First-principles data

- Si$_{30}$B$_{8}$O$_{72}$ model of borosilicate glass with four B for every 15 Si, reaction B-O + NH3 → B-NH2 + H-O of one molecule with one B-O bond, for cleavage of one typical 1.36 Å bond between the B under attack (bound to 3 O) and the departing O (bound to 1 B and 1 Si, bond angle 125°): r2SCAN+rVV10 (remark: this method missed its lab check on reaction energies; the glass is a bond-switching model) G(products) − G(reactants) at 25 °C with each gas at 1 bar 0.61 eV, G(products) − G(reactants) at 400 °C with each gas at 1 bar 1.15 eV, G(products) − G(reactants) at 900 °C with each gas at 1 bar 1.80 eV
- Si$_{2}$N$_{2}$O glass, reaction Si-N + H2 → Si-H + H-N of one molecule with one Si-N bond, N bound to 3 Si is displaced from Si with 1 O and 3 N ligands, at a single representative 1.75 Å bond forming Si–N–Si angles of 119° and 132°: r2SCAN+rVV10 (remark: this method missed its lab check on reaction energies; a learned potential made the glass) G(products) − G(reactants) at 25 °C with each gas at 1 bar 2.32 eV, G(products) − G(reactants) at 400 °C with each gas at 1 bar 2.82 eV, G(products) − G(reactants) at 900 °C with each gas at 1 bar 3.51 eV
- amorphous SiO2, reaction Si-O + H2 → Si-H + H-O of one molecule with one Si-O bond, at one 1.63 Å bond picked as typical, with the attacked Si bonded to 4 O, and the leaving O to 2 Si at an angle of 142° to the bond: r2SCAN+rVV10 (remark: this method missed its lab check on reaction energies; a learned potential made the glass) G(products) − G(reactants) at 25 °C with each gas at 1 bar 1.93 eV, G(products) − G(reactants) at 400 °C with each gas at 1 bar 2.41 eV, G(products) − G(reactants) at 900 °C with each gas at 1 bar 3.05 eV
- phosphosilicate glass with one P to eight Si (modelled as Si32P4O74), reaction Si-O + HBr → Si-Br + H-O of one molecule with one Si-O bond, at one 1.61 Å bond picked as typical, with the attacked Si bonded to 4 O, and the leaving O to 2 Si at an angle of 162° to the bond: r2SCAN+rVV10 (remark: this method missed its lab check on reaction energies; the glass is a bond-switching model; the attacked bond doesn't fully break) G(products) − G(reactants) at 25 °C with each gas at 1 bar 1.88 eV, G(products) − G(reactants) at 400 °C with each gas at 1 bar 2.46 eV, G(products) − G(reactants) at 900 °C with each gas at 1 bar 3.20 eV
- La$_{2}$Si$_{2}$O$_{7}$ glass, reaction La-O + HF → La-F + H-O of one molecule with one La-O bond, one representative scissile bond (2.46 Å), attacked La centre bound to 6 O, leaving-group O bound to 1 Si and 2 La at 120° and 132° to the scissile bond: r2SCAN+rVV10 (remark: this method missed its lab check on reaction energies; a learned potential made the glass; other bonds change too; the search is unsure in glasses with a metal; the molecule falls apart with no barrier) G(products) − G(reactants) at 25 °C with each gas at 1 bar -0.07 eV, G(products) − G(reactants) at 400 °C with each gas at 1 bar 0.52 eV, G(products) − G(reactants) at 900 °C with each gas at 1 bar 1.29 eV
- non-crystalline SiCN hydrogenated to 39 at.% H (cell formula Si$_{36}$N$_{22}$C$_{28}$H$_{54}$), reaction Si-H + HBr → Si-Br + H2 of one molecule with one Si-H bond, scissile bond 1.49 Å, one site picked for low product energy, Si reaction center bound to 1 H and 3 N, departing H bound to 1 Si: r2SCAN+rVV10 (remark: this method missed its lab check on reaction energies; the glass is a bond-switching model) G(products) − G(reactants) at 25 °C with the by-product in the gas phase and each gas at 1 bar -1.16 eV, G(products) − G(reactants) at 400 °C with the by-product in the gas phase and each gas at 1 bar -1.07 eV, G(products) − G(reactants) at 900 °C with the by-product in the gas phase and each gas at 1 bar -0.98 eV
- hydrogenated amorphous silicon, with 10% H (modelled as H12Si108), reaction Si-Si + NH3 → Si-NH2 + H-Si of one molecule with one Si-Si bond, at one 2.48 Å bond picked for a low transition state, with the attacked Si bonded to 1 H and 3 Si, and the leaving Si to 4 Si at angles of 101°, 118° and 126° to the bond: r2SCAN+rVV10 (remark: this method missed its lab check on reaction energies; a learned potential made the glass; some cells of the glass have a lower form) G(products) − G(reactants) at 25 °C with each gas at 1 bar -0.20 eV, G(products) − G(reactants) at 400 °C with each gas at 1 bar 0.36 eV, G(products) − G(reactants) at 900 °C with each gas at 1 bar 1.04 eV
- a-SiC:H with 42 at.% H (modeled as Si$_{40}$C$_{44}$H$_{60}$), reaction Si-Si + HF → Si-F + H-Si of one molecule with one Si-Si bond, at one 2.49 Å bond picked for a low product, with the attacked Si bonded to 1 H, 2 C and 1 Si, and the leaving Si to 3 C and 1 Si at angles of 98°, 107° and 135° to the bond: r2SCAN+rVV10 (remark: this method missed its lab check on reaction energies; the glass is a bond-switching model) G(products) − G(reactants) at 25 °C with each gas at 1 bar -1.69 eV, G(products) − G(reactants) at 400 °C with each gas at 1 bar -1.09 eV, G(products) − G(reactants) at 900 °C with each gas at 1 bar -0.31 eV